| Compound | System | Method | Remark | Result |
|---|---|---|---|---|
| (100) surface of Si0.5Ge0.5 in the 2×1 reconstruction with one F at each end of every dimer | etch step F2(g) → F (on a further Ge and a further Ge) + F (on the site's neighbour Ge), with the surface's Ge-Ge parted (the first reaction of F2 near the Si-Ge back bond of (*Ge)(*GeF)(*Si)SiF), near the site: one Ge that starts bonded to Si at 2.39, Ge at 2.44, Ge at 2.44 and Ge at 2.45 Å, 1.22 nm² cell | r2SCAN+rVV10 | this method missed its lab check on barriers; another bond may react more easily; one random arrangement of the alloy | activation energy Ea with respect to the adsorbed reactant state 0.05 eV; transition state energy ETS referenced to the free reactants -0.24 eV; reverse barrier height 4.51 eV; ΔE‡_overall (maximum of Ej − Ei with state j after state i) 0.05 eV |
| hydroxylated monoclinic ZrO2(-111) with 2.3 terminal OH, 2.3 bridging OH and 2.3 H2O per nm² | reaction O-H* + SiH3(NiPr2) → O-SiH3* + HNiPr2 (first ligand exchange), 1.33 nm² slab cell | r2SCAN+rVV10 | this method missed its lab check on barriers; other bonds change too | energy barrier measured from the adsorbed state 0.09 eV; relative energy of the transition state (zero = separated reactants) -1.01 eV; reverse activation barrier measured from the adsorbed final state 0.40 eV |
| F-covered α-cristobalite SiO2(101), 4.9 F per nm² | ligand transfer F* + CCl4 → Cl* + CFCl3, which hands Cl to a top Si atom (originally bonded to 3 O and 1 F), lateral cell area of 1.63 nm² | r2SCAN+rVV10 | this method missed its lab check on barriers; the saddle may be that of another motion | energy barrier from the adsorbed state 2.28 eV; apparent activation barrier relative to the separated reactants 1.91 eV; reverse reaction barrier with the products still adsorbed 1.99 eV; effective activation energy Ea,eff (largest uphill climb from any state to a later one, desorption included) 2.28 eV |
| uncovered (10-10) face of ZnO in the wurtzite structure | reaction AlMe2(OiPr) → AlMe(OiPr)* + Me* (dissociative adsorption), 1.34 nm² slab cell | r2SCAN+rVV10 | this method missed its lab check on barriers | energy barrier measured from the adsorbed state 0.23 eV; relative energy of the transition state (zero = separated reactants) -3.02 eV; activation energy of the reverse reaction 0.63 eV |
| hydroxylated α-Al2O3(0001), with 15.3 bridging OH per nm² | reaction O-H* + Sb(OEt)3 → O-Sb(OEt)2* + EtOH (first ligand exchange), 1.37 nm² cell | ωB97M-V//r2SCAN+rVV10 | r2SCAN+rVV10 missed its lab check on barriers | energy barrier measured from the adsorbed state 0.81 eV; relative energy of the transition state (zero = separated reactants) -0.49 eV; reverse activation barrier measured from the adsorbed final state 0.05 eV; maximum uphill energy along the full pathway through desorption, from any state to any later one 0.81 eV |
| Si(100)-(2×1), with one H on each dimer atom | etch step (*Si)2(*SiH)SiF + HF(g) + H2O(g) → (*Si)(*SiH)SiF2 + *SiH + H2O(g) (HF breaking the Si-Si back bond, with H2O as the proton's relay; doped with P; P in place of a subsurface Si, two bonds from the site), 1.18 nm² cell | HSE06-D3(BJ)//r2SCAN+rVV10 | r2SCAN+rVV10 missed its lab check on barriers; a state is metallic, and so sensitive to the k-mesh; for very heavy doping, and the dopant's effect is uncertain by about 0.1 eV; its electronic state is in doubt | activation energy Ea with respect to the adsorbed reactant state 1.45 eV; transition state energy ETS referenced to the free reactants 0.62 eV |
| otherwise H-covered Ge(001)-2×1 | reaction SiH2Br2(g) → SiH2Br* + Br* (dissociative adsorption) at the two atoms of one dimer (bare Ge and bare Ge), 2.56 nm² cell | rev-vdW-DF2//r2SCAN+rVV10 | r2SCAN+rVV10 missed its lab check on barriers; a barrierless path may exist | energy barrier measured from the adsorbed state 0.26 eV; relative energy of the transition state (zero = separated reactants) -0.18 eV; activation energy of the reverse reaction 1.28 eV; overall barrier height, largest energy difference between any state and a later, higher one 0.26 eV |
| β-Si3N4(0001) passivated by 6.0 NH2 and 6.0 NH per nm² | etch step (*N)2(*NH)SiF + HF(g) + H2O(g) → (*N)2SiF2···*NH2 + H2O(g) (HF adding across the Si-N back bond (to *NH), with H2O as the proton's relay), lateral cell area of 1.50 nm² | r2SCAN+rVV10 | this method missed its lab check on barriers; a lower path may exist | energy barrier from the adsorbed state 1.49 eV; apparent activation barrier relative to the separated reactants 0.06 eV; ETS − E_intermediate for the reverse step 0.93 eV; effective activation energy Ea,eff (largest uphill climb from any state to a later one, desorption included) 1.50 eV |
| hydroxylated β-Ga2O3(010) surface (5.8 terminal OH nm⁻², 5.8 bridging OH nm⁻²) | reaction O-H* + Ga(iPr)3 → O-Ga(iPr)2* + C3H8 (first ligand exchange), 1.37 nm² slab cell | HSE06-D3(BJ)//r2SCAN+rVV10 | r2SCAN+rVV10 missed its lab check on barriers | energy barrier measured from the adsorbed state 0.96 eV; relative energy of the transition state (zero = separated reactants) -0.42 eV; reverse activation barrier measured from the adsorbed final state 1.89 eV; maximum uphill energy along the full pathway through desorption, from any state to any later one 0.96 eV |
| hydroxylated monoclinic HfO2(001) surface bearing 7.6 bridging OH per nm² | reaction O-H* + Zr(NMe2)4 → O-Zr(NMe2)3* + HNMe2 (first ligand exchange), periodic cell with a 1.06 nm² cross section | r2SCAN+rVV10 | this method missed its lab check on barriers; no saddle was found; the barrier from the intact adsorbed state is unknown | barrier height relative to the starting point of the path 0.00 eV; maximum rise in energy from any state to a later one on the full reaction and desorption profile 0.59 eV |
| otherwise bare Si(001)-(2×1) with one C atom immediately beneath the site | reaction BH2* → BH* + H* (decomposition of an adsorbed fragment; the group's H moves to a surface Si atom that is three or more bonds from its site, and its B atom bonds to a surface Si atom that is two bonds from its site) at the two atoms of one dimer (Si-BH2 and Si-H), 2.36 nm² slab cell | r2SCAN+rVV10 | this method missed its lab check on barriers; may be too high, as neighbouring dimers tilt alike at a saddle; the surface rearranged as it relaxed | activation energy 0.87 eV |
| bare zinc-blende ZnS(110) | etch step CH2F2(g) → CH2F (on 1 S) + F (on 1 Zn) (CH2F2 breaking its C-F bond), 1.22 nm² cell | HSE06-D3(BJ)//r2SCAN+rVV10 | not checked against measurements | energy barrier from the adsorbed state 1.50 eV; apparent activation barrier relative to the separated reactants 1.15 eV; activation energy of the reverse reaction 1.01 eV; maximum energy climb along the reaction path, from any state to a later one 1.50 eV |
| a-Y2Si2O7 | reaction Si-O + NH3 → Si-NH2 + H-O of one molecule with one Si-O bond, for one representative 1.67 Å Si–O bond, attacked Si coordinated by 4 O, leaving O by 2 Si, Si–O–Si angle 123° | r2SCAN on r2SCAN+rVV10 geometries | barely checked against measurements; a learned potential made the glass; other bonds change too; probably about 0.2 eV too low, to judge by coupled cluster on molecules; the search is unsure in glasses with a metal; includes the molecule's move from another atom, where it may react more easily | activation energy relative to the molecule's lowest-energy state next to the bond 0.60 eV |
| OH-covered a-InGaZnO4 with 6.9 OH sites per nm² | reaction O-H* + GaEt3 → O-GaEt2* + C2H6 (first ligand exchange), periodic cell with a 1.16 nm² cross section | RPBE//r2SCAN+rVV10 | r2SCAN+rVV10 missed its lab check on barriers; one patch of a glass that a learned potential made | reaction barrier with respect to the adsorbed initial state 0.48 eV; transition state energy ETS referenced to the non-interacting reactants 0.63 eV; E(TS) − E(adsorbed products) 1.60 eV; maximum rise in energy from any state to a later one on the full reaction and desorption profile 0.63 eV |
| amorphous TiO2 | reaction Ti-O + CH3OH → Ti-OCH3 + H-O of one molecule with one Ti-O bond, at one 1.95 Å bond picked as typical, with the attacked Ti bonded to 6 O, and the leaving O to 3 Ti at angles of 107° and 135° to the bond | PBE0-D3(BJ) on r2SCAN+rVV10 geometries | barely checked against measurements; a learned potential made the glass; other bonds change too; probably about 0.2 eV too low, to judge by coupled cluster on molecules; the search is unsure in glasses with a metal; includes the molecule's move from another atom, where it may react more easily; the attacked bond doesn't fully break; a higher saddle may lie on the way | activation energy relative to the molecule's lowest-energy state next to the bond 1.09 eV |
| α-AlF3(01-12) at its sixfold-coordinated site | ligand transfer F* + B(CH3)3 → CH3* + BF(CH3)2, which hands CH3 to a top Al atom (originally bonded to 6 F), lateral cell area of 1.92 nm² | rev-vdW-DF2//r2SCAN+rVV10 | r2SCAN+rVV10 missed its lab check on barriers; a higher saddle may lie on the way; the saddle may be that of another motion | energy barrier from the adsorbed state 0.84 eV; apparent activation barrier relative to the separated reactants 0.30 eV; reverse reaction barrier with the products still adsorbed 0.96 eV |
| θ-TaN(0001), with a full layer of NH in the places of the next N | reaction N-H* + Hf(NMe2)4 → N-Hf(NMe2)3* + HNMe2 (first ligand exchange), 0.89 nm² cell | rev-vdW-DF2//r2SCAN+rVV10 | r2SCAN+rVV10 missed its lab check on barriers; a higher saddle may lie on the way; crowded by its periodic images; its electronic state is in doubt | energy barrier measured from the adsorbed state 0.77 eV; relative energy of the transition state (zero = separated reactants) 0.04 eV; reverse activation barrier measured from the adsorbed final state 0.53 eV |
| otherwise clean GaAs(001)-β2(2×4) | reaction AsH2C(CH3)3(g) + CH3* → AsHC(CH3)3* + CH4(g) (exchange with a surface group; the molecule's H atom bonds to the surface group's C atom, and the rest of the molecule stays on the surface) at a surface Ga atom at the trench's edge, a neighbouring As bears H, 2.55 nm² cell | RPBE//r2SCAN+rVV10 | not checked against measurements | energy barrier measured from the adsorbed state 1.40 eV; relative energy of the transition state (zero = separated reactants) 1.42 eV; reverse activation barrier measured from the adsorbed final state 1.19 eV |
| (0001) LaF3 | ligand transfer F* + HCOOH → HCOO* + HF, which hands HCOO to a top La atom (originally bonded to 9 F), lateral cell area of 1.33 nm² | RPBE//r2SCAN+rVV10 | r2SCAN+rVV10 missed its lab check on barriers; a lower path may exist; the saddle may be that of another motion | energy barrier from the adsorbed state 0.76 eV; apparent activation barrier relative to the separated reactants 0.40 eV; reverse reaction barrier with the products still adsorbed 0.41 eV; effective activation energy Ea,eff (largest uphill climb from any state to a later one, desorption included) 0.77 eV |